Calculated properties

zinc-blende-type AlN alloyed with Fe at a cation fraction of 8.33%, σ = 0, single SQS configuration, Al44Fe4N48 / HSE06 on r2SCAN+rVV10 geometries (remark: not checked against measurements) / energy above the wurtzite phase: 49.9 meV per formula unit